compound  case  functional  remark  result
a shorted capacitor of wurtzite AlN (0001) between SrO-ended SrIrO3(001) electrodes  8 cation planes thick, cubic perovskite SrIrO3 strained to fit the film, abrupt single-domain model  RPBE on r2SCAN+rVV10 geometries  the same calculation in HSE06 missed its lab check; an electrode reconstructed; carriers spilled into the film in r2SCAN+rVV10, so barriers and fields reflect a pinned band edge, not the interface  electron barrier height for polarization directed away from the interface 4.45 eV; n-type Schottky barrier with polarisation pointing towards the interface 1.62 eV; hole barrier Φh at the interface with negative bound polarization charge -0.21 eV; hole barrier Φh at the interface with positive bound polarization charge 2.62 eV
H2S on clean Ge(100)-p(2×2) with buckled dimers  intact molecule, surface coverage 0.78 nm^-2  r2SCAN+rVV10  -  slab deformation energy 0.09 eV; E(adsorbate in adsorbed geometry) − E(relaxed free adsorbate) 0.01 eV; E_int between the deformed adsorbate and surface -0.89 eV; E_ads,nl (nonlocal dispersion part of the adsorption energy) -0.15 eV; change in zero-point energy upon adsorption 0.07 eV; highest-frequency harmonic mode of the adsorbate 2557 cm-1
clean (110) surface of molybdenum  Cl atom (in Cl3W; bonded to W, and to 2 Mo of the surface; Cl-W 2.68 Å, Cl-surface Mo 2.60 to 2.68 Å) of the adsorbed product of the step WCl4* → WCl3* + Cl* (earlier: WCl5 dissociates at its bond to Cl), areal coverage of 0.89 per square nanometer  r2SCAN+rVV10  the product may have lower forms  height relative to the topmost heavy atom of the surface before adsorption 2.3 Å
(111) face of bare copper  ordered monolayer of the amine C18H39N (R-NH2 → RNH2*, R = octadecyl), packing density 4.55 molecules/nm², 1 per supercell  BEEF-vdW on rev-vdW-DF2 geometries  not checked against measurements  energy change per molecule on reaction of the gas with the uncoated surface (negative if energy is released) -1.42 eV; work function Φ of the uncoated substrate 4.98 eV